Computed values

According to DFT (PBEsol), Ta3V2CN4 (space group P-6m2) has an elastic constant C33 of 839.4 GPa, an elastic constant C44 of 208.1 GPa, a Poisson's ratio (Hill average) of 0.225, a longitudinal speed of sound in a polycrystal of 7.357 km/s, a transverse speed of sound in a polycrystal of 4.380 km/s and an elastic Debye temperature of 672.0 K.

At the DFT (PBEsol) level, NiInSn (space group I4/mmm) shows an elastic constant C33 of 193.9 GPa, an elastic constant C44 of 37.42 GPa, a Poisson's ratio (Hill average) of 0.296, a longitudinal speed of sound in a polycrystal of 4.099 km/s, a transverse speed of sound in a polycrystal of 2.205 km/s and an elastic Debye temperature of 274.4 K.

According to DFT (PBEsol), Sn9Si (space group I-4) has an elastic constant C33 of 68.21 GPa, an elastic constant C44 of 30.64 GPa, a highest zone-centre vibration of the computed cell of 312.4 cm⁻¹, a Poisson's ratio (Hill average) of 0.270, a Vickers hardness (empirical estimate) of 3.677 GPa and a longitudinal speed of sound in a polycrystal of 3.751 km/s.

According to rVV10, NaSnGaF6 (space group P3) has an elastic constant C33 of 35.50 GPa, an elastic constant C44 of 13.21 GPa, a Poisson's ratio (Hill average) of 0.243, a longitudinal speed of sound in a polycrystal of 3.389 km/s, a transverse speed of sound in a polycrystal of 1.974 km/s and an elastic Debye temperature of 273.8 K.

At the DFT (PBEsol) level, Sc2Pd4ZnGa (space group P4/mmm) shows an elastic constant C33 of 155.0 GPa, an elastic constant C44 of 64.10 GPa, a Poisson's ratio (Hill average) of 0.398, a longitudinal speed of sound in a polycrystal of 4.611 km/s, a transverse speed of sound in a polycrystal of 1.901 km/s and an elastic Debye temperature of 256.9 K.

At the HSE06 hybrid DFT level, TaCoAl5 (space group P4/mmm) shows an elastic constant C33 of 274.1 GPa, an elastic constant C44 of 75.46 GPa, a Poisson's ratio (Hill average) of 0.252, a longitudinal speed of sound in a polycrystal of 6.499 km/s, a transverse speed of sound in a polycrystal of 3.742 km/s and an elastic Debye temperature of 500.9 K.

According to DFT (PBEsol), Pt4Pb (space group I4/m) has an elastic constant C33 of 233.2 GPa, an elastic constant C44 of 8.79 GPa, a Poisson's ratio (Hill average) of 0.466, a longitudinal speed of sound in a polycrystal of 3.394 km/s, a transverse speed of sound in a polycrystal of 0.851 km/s and an elastic Debye temperature of 113.6 K.

According to DFT (PBEsol), MgZnSe2 (space group I-42d) has an elastic constant C33 of 69.65 GPa, an elastic constant C44 of 29.14 GPa, a Poisson's ratio (Hill average) of 0.338, a longitudinal speed of sound in a polycrystal of 4.403 km/s, a transverse speed of sound in a polycrystal of 2.179 km/s and an elastic Debye temperature of 251.7 K.

At the DFT (PBEsol) level, Ti4AgAl5 (space group P4/mmm) shows an elastic constant C33 of 156.3 GPa, an elastic constant C44 of 98.60 GPa, a Poisson's ratio (Hill average) of 0.281, a longitudinal speed of sound in a polycrystal of 6.630 km/s, a transverse speed of sound in a polycrystal of 3.659 km/s and an elastic Debye temperature of 483.6 K.

According to DFT (PBEsol), TiNi2Si (space group P6_3/mmc) has an elastic constant C33 of 347.8 GPa, an elastic constant C44 of 88.28 GPa, a Poisson's ratio (Hill average) of 0.280, a longitudinal speed of sound in a polycrystal of 7.188 km/s, a transverse speed of sound in a polycrystal of 3.971 km/s and an elastic Debye temperature of 571.8 K.

At the DFT (PBEsol) level, Ti2PtCuIn2 (space group P-6m2) shows an elastic constant C33 of 217.7 GPa, an elastic constant C44 of 40.72 GPa, a Drude plasma energy (mean over directions) of 4.178 eV, a Drude plasma energy (in the basal plane) of 2.608 eV, a Drude plasma energy (along c) of 6.226 eV and a resistivity times mean free path, ρλ (mean over directions) of 10.65 10⁻¹⁶ Ω m².

According to DFT (PBEsol), CsSrInCl6 (space group P312) has an elastic constant C33 of 12.26 GPa, an elastic constant C44 of 5.68 GPa, a Poisson's ratio (Hill average) of 0.346, a longitudinal speed of sound in a polycrystal of 2.599 km/s, a transverse speed of sound in a polycrystal of 1.262 km/s and an elastic Debye temperature of 127.7 K.

At the DFT (PBEsol) level, Sc3ZrAs2 (space group P-4m2) shows an elastic constant C33 of 217.7 GPa, an elastic constant C44 of 58.24 GPa, a Drude plasma energy (mean over directions) of 3.036 eV, a Drude plasma energy (in the basal plane) of 3.458 eV, a Drude plasma energy (along c) of 1.931 eV and a resistivity times mean free path, ρλ (mean over directions) of 16.62 10⁻¹⁶ Ω m².

At the DFT-LDA level, Rb2TeO4 (space group I-42m) shows an elastic constant C33 of 17.39 GPa, an elastic constant C44 of 1.47 GPa, a Poisson's ratio (Hill average) of 0.439, a longitudinal speed of sound in a polycrystal of 2.668 km/s, a transverse speed of sound in a polycrystal of 0.879 km/s and an elastic Debye temperature of 98.86 K.

At the DFT (PBEsol) level, Cd3BeS3Te (space group R3m) shows an elastic constant C33 of 106.3 GPa, an elastic constant C44 of 19.74 GPa, a Poisson's ratio (Hill average) of 0.339, a longitudinal speed of sound in a polycrystal of 4.229 km/s, a transverse speed of sound in a polycrystal of 2.085 km/s and an elastic Debye temperature of 242.8 K.

At the DFT (PBEsol) level, WVC2 (space group P31m) shows an elastic constant C33 of 622.3 GPa, an elastic constant C44 of 123.8 GPa, a Poisson's ratio (Hill average) of 0.306, a longitudinal speed of sound in a polycrystal of 6.777 km/s, a transverse speed of sound in a polycrystal of 3.585 km/s and an elastic Debye temperature of 548.2 K.

At the DFT (PBEsol) level, RuPd2NiGe2 (space group P-4m2) shows an elastic constant C33 of 302.5 GPa, an elastic constant C44 of 36.93 GPa, a Poisson's ratio (Hill average) of 0.393, a longitudinal speed of sound in a polycrystal of 4.905 km/s, a transverse speed of sound in a polycrystal of 2.058 km/s and an elastic Debye temperature of 286.8 K.

At the DFT (PBEsol) level, MgHg2Zn2Te5 (space group R3m) shows an elastic constant C33 of 76.41 GPa, an elastic constant C44 of 13.38 GPa, a Poisson's ratio (Hill average) of 0.335, a longitudinal speed of sound in a polycrystal of 3.196 km/s, a transverse speed of sound in a polycrystal of 1.591 km/s and an elastic Debye temperature of 168.2 K.

At the HSE06 hybrid DFT level, BaScSn (space group P4/nmm) shows an elastic constant C33 of 39.10 GPa, an elastic constant C44 of 15.30 GPa, a Poisson's ratio (Hill average) of 0.286, a longitudinal speed of sound in a polycrystal of 3.420 km/s, a transverse speed of sound in a polycrystal of 1.871 km/s and an elastic Debye temperature of 191.3 K.

According to HSE06 hybrid DFT, Zr2Ti3Ir (space group R-3m) has an elastic constant C33 of 238.9 GPa, an elastic constant C44 of 51.73 GPa, a Poisson's ratio (Hill average) of 0.324, a longitudinal speed of sound in a polycrystal of 5.312 km/s, a transverse speed of sound in a polycrystal of 2.709 km/s and an elastic Debye temperature of 343.5 K.

At the DFT (PBEsol) level, HfTiOS (space group P6_3mc) shows an elastic constant C33 of 292.7 GPa, an elastic constant C44 of 124.2 GPa, a Poisson's ratio (Hill average) of 0.295, a longitudinal speed of sound in a polycrystal of 5.889 km/s, a transverse speed of sound in a polycrystal of 3.176 km/s and an elastic Debye temperature of 451.1 K.

At the DFT (PBEsol) level, BaScAu2Ga2 (space group P-3m1) shows an elastic constant C33 of 106.5 GPa, an elastic constant C44 of 18.52 GPa, a Poisson's ratio (Hill average) of 0.310, a longitudinal speed of sound in a polycrystal of 3.592 km/s, a transverse speed of sound in a polycrystal of 1.884 km/s and an elastic Debye temperature of 222.4 K.

According to DFT (PBEsol), RhPt2Al2 (space group P-3m1) has an elastic constant C33 of 318.9 GPa, an elastic constant C44 of 73.62 GPa, a Poisson's ratio (Hill average) of 0.317, a longitudinal speed of sound in a polycrystal of 4.927 km/s, a transverse speed of sound in a polycrystal of 2.551 km/s and an elastic Debye temperature of 345.4 K.

At the DFT (PBEsol) level, LaIr2Ga2 (space group I4/mmm) shows an elastic constant C33 of 195.2 GPa, an elastic constant C44 of 56.86 GPa, a Drude plasma energy (mean over directions) of 4.700 eV, a Drude plasma energy (in the basal plane) of 3.649 eV, a Drude plasma energy (along c) of 6.297 eV and a resistivity times mean free path, ρλ (mean over directions) of 13.80 10⁻¹⁶ Ω m².

At the DFT (PBEsol) level, Hf2Ti2CN3 (space group P-3m1) shows an elastic constant C33 of 614.9 GPa, an elastic constant C44 of 96.72 GPa, a Poisson's ratio (Hill average) of 0.264, a longitudinal speed of sound in a polycrystal of 6.856 km/s, a transverse speed of sound in a polycrystal of 3.880 km/s and an elastic Debye temperature of 584.7 K.

At the DFT (PBEsol) level, LaPd5Al2 (space group I4/mmm) shows an elastic constant C33 of 189.2 GPa, an elastic constant C44 of 57.51 GPa, a Poisson's ratio (Hill average) of 0.336, a longitudinal speed of sound in a polycrystal of 4.723 km/s, a transverse speed of sound in a polycrystal of 2.345 km/s and an elastic Debye temperature of 310.2 K.

According to DFT (PBEsol), Y2ZrAs3 (space group I4/mmm) has an elastic constant C33 of 245.0 GPa, an elastic constant C44 of 42.67 GPa, a Poisson's ratio (Hill average) of 0.236, a longitudinal speed of sound in a polycrystal of 5.392 km/s, a transverse speed of sound in a polycrystal of 3.167 km/s and an elastic Debye temperature of 372.1 K.

At the DFT (PBEsol) level, Hf2TiC3 (space group I4/mmm) shows an elastic constant C33 of 540.5 GPa, an elastic constant C44 of 166.8 GPa, a Drude plasma energy (mean over directions) of 3.173 eV, a Drude plasma energy (in the basal plane) of 3.122 eV, a Drude plasma energy (along c) of 3.272 eV and a resistivity times mean free path, ρλ (mean over directions) of 29.79 10⁻¹⁶ Ω m².

At the HSE06+D3(BJ) level, Ti2SiAsTe2 (space group P-4m2) shows an elastic constant C33 of 66.18 GPa, an elastic constant C44 of 48.71 GPa and a Poisson's ratio (Hill average) of 0.201.

According to DFT (PBEsol), Ta3TiN2 (space group P3m1) has an elastic constant C33 of 447.4 GPa, an elastic constant C44 of 120.5 GPa, a Drude plasma energy (mean over directions) of 5.213 eV, a Drude plasma energy (in the basal plane) of 4.857 eV, a Drude plasma energy (along c) of 5.859 eV and a resistivity times mean free path, ρλ (mean over directions) of 10.82 10⁻¹⁶ Ω m².

At the HSE06 hybrid DFT level, TiNbMo4 (space group P-3m1) shows an elastic constant C33 of 253.7 GPa, an elastic constant C44 of 86.83 GPa, a Poisson's ratio (Hill average) of 0.362, a longitudinal speed of sound in a polycrystal of 5.973 km/s, a transverse speed of sound in a polycrystal of 2.776 km/s and an elastic Debye temperature of 371.4 K.

At the DFT (PBEsol) level, Ca2PtAu (space group P4/mmm) shows an elastic constant C33 of 93.02 GPa, an elastic constant C44 of 34.51 GPa, a Drude plasma energy (mean over directions) of 5.745 eV, a Drude plasma energy (in the basal plane) of 5.785 eV, a Drude plasma energy (along c) of 5.664 eV and a resistivity times mean free path, ρλ (mean over directions) of 12.87 10⁻¹⁶ Ω m².